r2SCAN gives TaRh5 (space group Cmmm) (-0.5% biaxial strain in the (010) plane) a largest Rh–ligand distance in the first coordination shell of 2.784 angstrom and a strain perpendicular to the (010) plane of 0.473 %.

vdW-DF-C09 predicts that Ge₃Se₂S (space group Amm2) (+0.8% equibiaxial strain in (001)) has a calculated Eg of 0.0 eV.

EAM (force field) gives the Ta-Au-Cu compound TaAu₂Cu (space group P4/mmm) (remark: doubtful: it relaxed to a cell whose proportions differ from the given one's by over 8%; without LO-TO splitting) an ω_max(Γ) of 168 cm^-1.

SevenNet-0 (machine-learned potential) gives Sr4Al5Ga (space group Amm2) a volume of 30 Å³ per atom.

HSE06+BSE gives Ba₂Mg₄Si₃GeO₁₄ (space group Pm) an Eb (lowest direct exciton) of 1.384 eV, an energy of the first bright exciton of 4.880 eV and a n_BSE(589 nm) of 1.696.

LDA predicts that the V-Ag-Cd compound VAgCd₂ (space group P4/mmm) has a D(E) averaged from about 0.4 eV below to about 0.4 eV above EF of 0.771 states/eV per atom and a highest spin moment of any atom of 2.114 Bohr magnetons.

PBEsol gives SrCaS2O8 (space group R-3) a calculated smallest valence-to-conduction band gap at the same k-point of 6.082 eV.

LDA gives the hafnium platinum bismuth antimonide Hf₄Pt₄BiSb₃ (space group Fmm2) a D(E) averaged from about 0.4 eV below to about 0.4 eV above EF of 0.624 states/eV per atom.

PET-OMat-S (machine-learned potential) gives the Fe-Pt-Ni compound Fe₂Pt₂Ni₃ (space group Cmmm) (-0.5% [100] uniaxial strain) a volume of 12 Å³ per atom.

HSE06 predicts that the Au-Ag-Sn-Bi compound Au₃Ag₆Sn₂Bi (space group P3m1) has a volume of 20 Å³ per atom.

PBEsol predicts that Na3BrI2 (space group Cm) (Imm2 order) has a calculated Eg of 3.6 eV.

MACE-MPA-0 (machine-learned potential) gives V2CrCo9 (space group P4/mmm) a VRH shear modulus G of 121.0 GPa, a VRH Young's modulus of 306.2 GPa, a C11 of 327.8 GPa, a C12 of 161.4 GPa, a C13 of 162.3 GPa and a C33 of 326.7 GPa.